Simulation summary

Task: estimate the r²SCAN+rVV10 on r²SCAN geometries result for the recoil ejection of HfF from the surface of reconstructed bare monoclinic HfO2(001) with 2.8 nm⁻² of O sites then each taken by 2 F (HfF (bridging ligands included) kicked normal to and out of the surface, 4 Hf-O, 1 Hf-F and 1 F-Hf bonds to the surface, Hf lying 1.21 Å below the top atom, 1.06 nm² lateral cell, 0 K) (remark: not checked against measurements).
Answer: frozen-atom removal energy (to take neutral HfF far away with every atom frozen) 20.62 eV